Calculated properties

gaseous Rh(acac)(C2H4)2, name: (acetylacetonato)bis(ethylene)rhodium
functional: binary-encounter-Bethe (BEB) theory on Hartree-Fock orbitals with an ωB97M-V threshold
remark: not checked against measurements; Hartree-Fock's electronic state may differ from DFT's
peak electron-impact total ionization cross section (TICS): 30.2 Å²
electron energy at the peak of the ionisation cross section: 80 eV

OH-covered bixbyite In2O3(111), bridging OH site density 3.4 per nm², reaction O-H* + SnMe4 → O-SnMe3* + CH4 (first ligand exchange), surface cell area 1.78 nm²
functional: r²SCAN+rVV10
new Sn-O bond length in the product: 2.06 Å

underdense amorphous InGaZnO4 of density 4.75 g/cm³, In atom (bonded to 5 O at 2.07 to 2.23 Å), pristine, quenched model 5
functional: HSE06 on r²SCAN geometries
remark: such values missed their lab check, which had only other elements; a learned potential made the glass
¹¹⁵In quadrupolar coupling constant C_Q: 437 MHz

second transition structure along the aqueous reaction pathway for water-induced Si–O scission in SiO2 modeled as a Si(OSiH3)3-OSiH3 cluster, 3 further explicit waters, in pure water, associative path; at this point: H transfer
functional: ωB97M-V/SMD//B3LYP-D4
Wiberg bond index (WBI) for the Si-O bond to the departing group: 0.54
IAO net charge q(Si) of the central atom: 1.87 e
IAO partial charge of the leaving oxygen atom: -1.00 e

4H-SiC (space group P63mc), Cl on C's site, on the hexagonal site of C, net spin 1 μB at charge +2 and 0 μB at charge +1
functional: DD-r²SCAN
remark: the spin is unsure; other motions may carry the capture; such barriers missed their lab check, and real ones can be far lower
Marcus barrier for conduction-band electron capture by the +2 charge state: 0.27 eV

gaseous CH3N(CH3)CCH, 10 Pa in 100 Pa N2
functional: unimolecular rate theory on PBE0-D3(BJ)
remark: the same calculation in ωB97M-V missed its lab check on main-group rates; faster routes may be missing
decadic logarithm of the maximum total rate coefficient for single-step unimolecular decomposition in s⁻¹ at 100 °C: -18.1
decadic logarithm of the maximum total rate coefficient for single-step unimolecular decomposition in s⁻¹ at 200 °C: -10.3
decadic logarithm of the maximum total rate coefficient for single-step unimolecular decomposition in s⁻¹ at 300 °C: -5.3
decadic logarithm of the maximum total rate coefficient for single-step unimolecular decomposition in s⁻¹ at 400 °C: -1.9
conservative (lower-bound) decomposition temperature, total one-step unimolecular rate of 0.01 s⁻¹: 395 °C

AlCl2F on Al-terminated Al3Ta(110)
functional: optB88-vdW//rev-vdW-DF2
remark: the same calculation in rev-vdW-DF2 missed its lab check
chemisorption or physisorption energy (negative if bound): -2.39 eV
reaction energy to form it from solid aluminum and gaseous HCl, HF and H2: -5.94 eV

pristine (-111) facet of m-HfO2, N atom (bonded to N and O) of intact adsorbed N2O, coverage = 0.76/nm2
functional: HSE06 ΔSCF on r²SCAN+rVV10 geometries
remark: not checked against measurements; less sure, as electrons probably drifted into a level that the hole pulls down
core-level N 1s binding-energy shift (relative to N bonded to N and O in gaseous N2O): -1.22 eV